Simulation summary

When AlAs₄Ga₁₀InSb₈ (P1) is calculated with r²SCAN (remark: doubtful: the gap is so narrow that the bands may be inverted), the mean electron mass is 0.03 electron masses.

When Ag₂S₃Si (Cmc2₁) is calculated with LAK, the hole mass (harmonic mean over directions) is 0.918 m_e.

When a substitutional tin impurity at the molybdenum site (SnMo) in 2H-MoSe₂ (P6₃/mmc) (site fraction 1/8) is calculated with MS0, the net spin moment of the cell is 2 μB and the largest spin moment on one atom is 0.486 μB.

When the (110) face of AuCsTe₃U (Cmcm) (4.2 Å thick layer) is calculated with r²SCAN, the net moment is 0.3 μB per atom.

When a substitutional platinum impurity at the silver site (PtAg) in AgCuLa₂ (Pmn2₁) (site fraction 1/8) is calculated with HSE06, the substitution energy is -2.3 eV.

When a neutral oxygen monovacancy (VO) in anti-K2NiF4-type Br₂K₄O (35-site supercell) is calculated with HSE06, the theoretical widest gap near the Fermi level is 1.575 eV.

When Cu₂Se₂SiTe₂Zn (P1) is calculated with HSE06, the energy of formation is -0.4 eV per atom.

When a neutral Rh vacancy (4-fold site) in SrRh6SbAs3 (P-6m2) (33-atom cell) is calculated with optB88-vdW, the density of states within about 0.4 eV of the Fermi level is 0.527 states/eV per atom.

We ran rev-vdW-DF2 on the (101̄0) face of MAX-phase CGaV₂ (10.0 Å thick layer) (remark: doubtful: it includes the strain energy of another functional's geometry) and found that its surface energy is 3.1 J/m².

We ran r²SCAN on the (112̄0) face of BaGaPd₂ (R3̄m) (8.8 Å thick layer) (remark: doubtful) and found that its density of states within about 0.2 eV of the Fermi level is 0.510 states/eV per atom.

When a neutral W vacancy in NbW2Mo8 (C2/m) (33-atom cell, from the pure elements) is calculated with GGA-PBEsol, the defect formation energy is 3.5 eV.

We ran GGA-PBEsol on a substitutional nitrogen impurity at the oxygen site (N_O) (site 3 of 4) in O₄TiV (P1̄) (site fraction 1/24) and found that its net spin moment of the cell is 5 μB and its largest spin moment on one atom is 0.656 μB.

We ran mBEEF on Br₃CaCd₂Sb (P4/mmm) and found that its volume is 31 Å³ per atom.

When a freestanding sheet of CoMnNiSe₃ (P2₁/m) (2L) is calculated with r²SCAN (remark: doubtful), the density of states within about 0.2 eV of the Fermi level is 0.444 states/eV per atom, the spin polarisation near the Fermi level is 51.21 % and the largest spin moment on one atom is 3.804 μB.

We ran r²SCAN on a neutral magnesium monovacancy (VMg) (site 1 of 3) in Ga₂Mg₃O₆ (R3m) (33-site supercell) and found that its mean outward shift of the defect site's first shell of neighbours is 0.152 Å and its largest shift of a host atom is 0.171 Å.

When the (0001) face of Fe₆Ga (R3̄m) (11.4 Å thick layer) is calculated with HSE06 (remark: doubtful: the cells may be in different spin or electronic states, so their differences needn't come from the stated change), the density of states within about 0.2 eV of the Fermi level is 0.291 states/eV per atom, the spin polarisation near the Fermi level is -20.76 % and the largest spin moment on one atom is 3.377 μB.

We ran GGA-PBEsol on a neutral interstitial lithium atom (Liᵢ) in Pt₂Se₁₀Sn₂Ti (P3m1) (45-atom supercell, referenced to the pure elements) (remark: doubtful: it includes the strain energy of another functional's geometry) and found that its defect formation energy is -1.6 eV.

When Ta6VC7 (R-3m) is calculated with GGA-PBEsol, the elastic constant C33 is 575.2 GPa, the elastic constant C44 is 270.8 GPa and the Poisson's ratio (Hill average) is 0.224.

We ran r²SCAN on the (11-20) surface of SrRuOsO6 (P312) (7.9 Å film) (remark: doubtful: it includes the strain energy of another functional's geometry) and found that its surface energy is 0.9 J/m².

We ran GGA-PBEsol on a thin film exposing the (100) face of Co₂PtRh (about 7 Å thick, with ruthenium in place of the outermost cobalt) and found that its mean distance to the nearest neighbour is 2.550 Å, its height between the outermost atoms is 5.613 Å and its distance from a replaced site to the nearest atom of the rest of the film is 2.573 Å.

We ran SCAN+rVV10 on a neutral gallium monovacancy (VGa) (site 2 of 3) in Ga₅InSb₆ (R3) (24-atom supercell, referenced to the pure elements) (remark: doubtful: it includes the strain energy of another functional's geometry) and found that its defect formation energy is 2.1 eV.

When the (112̄0) face of F₆Mn₂Sn (P3̄1m) (8.3 Å thick layer) is calculated with GGA-PBEsol, the largest spin moment on one atom is 4.301 μB.

When the (001) face of tetragonal CsO₄Tc (7.0 Å thick layer) is calculated with MACE-MPA-0 (machine-learned potential), the surface energy is 0.2 J/m².

We ran r2SCAN+SOC on the (10-10) surface of HfPtGe (P-62m) (17.4 Å film) and found that its density of states within about 0.2 eV of the Fermi level is 0.479 states/eV per atom.